DFT results

Formula	Space group	Method	Volume [Å³ per atom]
CsHClF	Ima2	SevenNet-l3i5 (machine-learned potential)	26.6